Computed values

compound; space group; observed; functional; remark; theoretical band gap [eV]
RbSmTe₂; R3̄m, no. 166; -; HSE06; 4f levels left out; 1.9
Li₂CaPuCl₈; P1̄, no. 2; -; HSE06; -; 2.6
RaLaCl₄; C2/c, no. 15; -; HSE06; -; 0.0
La₄PtTeSe₂; P2/m, no. 10; -; HSE06; -; 0.0
La₃TaO₇; Cmmm, no. 65; La3TaO7 (orthorhombic weberite, Cmcm): band gap = 4.6 eV; HSE06; -; 5.1
La₃Cu₂Te₇; Ama2, no. 40; -; r2SCAN+rVV10; -; 0.0
CuMo3S4; P-1; -; HSE06; -; 0.0
KRuV₂O₈; C2/m, no. 12; -; HSE06; -; 2.2
Sr₂OBrCl; C2/m, no. 12; -; r2SCAN+rVV10; -; 4.0
SrMg30MnO32; P4/mmm; -; HSE06; -; 4.2
BiSe₂; C2/m, no. 12; -; GW (G0W0@r2SCAN); -; 1.1
CeAl4C4; I4/m; -; HSE06; -; 0.8